Computed values

Compound; Case; Functional; Remark; Valence band maximum below the vacuum level [eV]
GeSb2Te4; sheet, uniaxially strained by +2% along a shortest lattice vector, transverse dimensions unchanged; RPBE; -; 4.69
In3GaSe3S; sheet; DFT-r2SCAN; doubtful; 6.22
ordered Hf0.5Zr0.5SnS4; sheet; r2SCAN+rVV10; -; 6.94
hafnium tin sulfide HfSn3S8; sheet, under an in-plane biaxial strain of -1%; DFT (LDA); -; 6.60
ordered Hf0.5Zr0.5S2; sheet; DFT-PBEsol; -; 6.33
Sb2Se3; sheet; HSE06@PBE; doubtful: the step to a band edge, which was taken from another method's bands, may not hold here; 5.48
indium selenide InSe; sheet; DFT (LDA); -; 6.11
GaSbBr6; sheet, under an in-plane biaxial strain of +1.5%; AM05; -; 6.51
ZrS2; sheet, on the lattice of SnS2; DFT-PBE; -; 6.48
ordered TiS0.5Se1.5; sheet, keeping the Sn2SSe3 lattice; DFT-HSE06; -; 6.48
mercury bromide HgBr2; sheet; DFT-PBE; -; 7.04
ordered W0.5Mo0.5S2; sheet, under an in-plane biaxial strain of +2.25%; DFT-HSE06; -; 6.26
Bi5SbSeTe8; sheet, under an in-plane biaxial strain of -2%; DFT-r2SCAN; -; 5.32
ordered Sn0.5Ge0.5Sb2Te4; sheet; SCAN; -; 4.71
MoO3; sheet; DFT (LDA); -; 8.81
Pd2TeSeS2; sheet, -1% biaxial strain in its plane; DFT-PBE; doubtful; 5.20